DFT results

Task: estimate the RPBE//rev-vdW-DF2 result for the reaction RuO(OH)* → RuO2* + H* on Ru(10-15) (remark: this method puts whole depositions too far uphill).
Answer: ΔE_rxn (species adsorbed separately) -0.26 eV

Q: What does optB88-vdW//rev-vdW-DF2 give for the elementary step Mo(CO)₂(NO)* + * → Mo(CO)(NO)* + CO* on Mo(110) (remark: this method puts whole depositions too far uphill)?
A: The ΔE_rxn (species adsorbed separately) is 0.04 eV.